First-principles data

formula & case & functional & remark & result \\
\hline
amorphous HfO$_{2}$ surface with an OH density of 6.7 nm⁻² & reaction [C4H10O3P]H* + HfCl4 → [C4H10O3P]HfCl3* + HCl at a full inhibitor layer of butylphosphonic acid (bound by BuPO3H2 + OH* → PC4H10O3* + H2O; 3.3 per nm²), 1.19 nm² cell & r2SCAN+rVV10 & an unconfirmed saddle; one patch of a glass that a learned potential made & transition-state H–Cl distance (reacting atoms) 1.44 angstrom; transition-state Hf–O distance (reacting atoms) 2.20 angstrom; transition-state O–H distance (reacting atoms) 1.38 angstrom; transition-state Hf–Cl distance (reacting atoms) 2.71 angstrom \\
amorphous TiO$_{2}$ surface with an OH density of 4.1 nm⁻² & reaction O-H* + TiCl4 → O-TiCl3* + HCl at a full inhibitor layer of aniline (bound by aniline + OH* → C6H6N* + H2O; 2.7 per nm²), less one molecule per cell,, 1.46 nm² cell & r2SCAN+rVV10 & one patch of a glass that a learned potential made & transition-state H–Cl distance (reacting atoms) 1.55 angstrom; transition-state Ti–O distance (reacting atoms) 2.04 angstrom; transition-state O–H distance (reacting atoms) 1.21 angstrom; transition-state Ti–Cl distance (reacting atoms) 2.76 angstrom \\
amorphous SiO$_{2}$ surface with an OH density of 4.1 nm⁻² & reaction O-H* + HfCl4 → O-HfCl3* + HCl at a full inhibitor layer of 1,3-dimethylimidazol-2-ylidene (bound by IMe + H* → C5H9N2*; 0.7 per nm²), 1.45 nm² cell & r2SCAN+rVV10 & one patch of a glass that a learned potential made; the slab has a lower form & transition-state H–Cl distance (reacting atoms) 1.39 angstrom; transition-state Hf–O distance (reacting atoms) 2.03 angstrom; transition-state O–H distance (reacting atoms) 1.46 angstrom; transition-state Hf–Cl distance (reacting atoms) 2.93 angstrom \\
amorphous Al$_{2}$O$_{3}$ surface with an OH density of 7.2 nm⁻² & reaction O-H* + MoCl5 → O-MoCl4* + HCl at a full inhibitor layer of phenol (bound by phenol + OH* → C6H5O* + H2O; 3.6 per nm²), less one molecule per cell,, 1.11 nm² cell & r2SCAN+rVV10 & one patch of a glass that a learned potential made; the slab has a lower form & transition-state H–Cl distance (reacting atoms) 1.50 angstrom; transition-state Mo–O distance (reacting atoms) 1.85 angstrom; transition-state O–H distance (reacting atoms) 1.27 angstrom; transition-state Mo–Cl distance (reacting atoms) 2.74 angstrom \\
amorphous Ta2O5 with 4.7 OH per nm² & reaction O-H* + MoCl5 → O-MoCl4* + HCl at a full inhibitor layer of acetic acid (bound by AcOH + OH* → C2H3O2* + H2O; 3.9 per nm²), less one molecule per cell,, 1.27 nm² cell & r2SCAN+rVV10 & one patch of a glass that a learned potential made; the slab has a lower form & transition-state H–Cl distance (reacting atoms) 1.53 angstrom; transition-state Mo–O distance (reacting atoms) 1.85 angstrom; transition-state O–H distance (reacting atoms) 1.24 angstrom; transition-state Mo–Cl distance (reacting atoms) 2.76 angstrom \\